DFT results

crystal & symmetry & method & CIE 1976 lightness & CIE a* & color parameter b* & chroma (C*$_{ab}$) \\
\hline
monoclinic Sr$_{3}$Pt$_{2}$Bi$_{4}$ & C2/m, no. 12 & r2SCAN+rVV10 & 73 & 1 & 4 & 4 \\
hexagonal YPd$_{3}$Ga$_{2}$ & P6$_{3}$/mmc, no. 194 & DFT (r2SCAN) & 72 & 6 & 7 & 9 \\
rhombohedral NiPd$_{2}$Pt$_{2}$ & R$\bar{3}$m, no. 166 & DFT (r2SCAN) & 86 & 2 & 2 & 3 \\
orthorhombic TaCuSi & Imma, no. 74 & DFT (r2SCAN) & 77 & -1 & 2 & 2 \\
hexagonal InW$_{3}$Te$_{3}$ & P6$_{3}$/m, no. 176 & r2SCAN+rVV10 & 74 & -1 & 1 & 1 \\
tetragonal Nb$_{5}$Te$_{4}$ & I4/m, no. 87 & DFT (r2SCAN) & 75 & 0.00 & 5 & 5 \\
orthorhombic HoRuB$_{4}$ & Pbam, no. 55 & DFT (r2SCAN) & 72 & -1 & -1 & 2 \\
tetragonal BaMgCuSn$_{2}$ & I$\bar{4}$m2, no. 119 & DFT (r2SCAN) & 76 & -4 & 3 & 5 \\